Q: What does optB88-vdW on rev-vdW-DF2 geometries give for an ordered monolayer of the phosphonic acid C6H6F9O3P (R-PO(OH)2 → RPO3H* + H*, R = 1H,1H,2H,2H-perfluorohexyl, H* on a surface anion) on clean GaN(10-10) (3.04 × 10¹⁴ molecules/cm², 1 per cell) (remark: not checked against measurements; protons moved, so the layer isn't quite the equation's product)?
A: The monolayer formation energy per molecule from the uncoated substrate and the vapor (negative values favorable) is -5.97 eV.

Task: estimate the optB88-vdW on rev-vdW-DF2 geometries result for an ordered monolayer of the carboxylic acid C9H18O2 (R-COOH → RCOO* + ½ H2, R = octyl) on clean Cu(110) single-crystal surface (5.58 × 10¹⁴ molecules/cm², 1 per cell) (remark: not checked against measurements; a thicker slab binds a little more weakly).
Answer: monolayer formation energy per molecule from the uncoated substrate and the vapor (negative values favorable) -2.09 eV

Task: estimate the r2SCAN+rVV10 on rev-vdW-DF2 geometries result for an ordered monolayer of the carboxylic acid C7HF5O2 (R-COOH → RCOO* + ½ H2, R = pentafluorophenyl) on clean Rh(111) single-crystal surface (2.68 × 10¹⁴ molecules/cm², 1 per cell) (remark: not checked against measurements).
Answer: monolayer formation energy per molecule from the uncoated substrate and the vapor (negative values favorable) -1.46 eV and WF of the uncoated surface 5.24 eV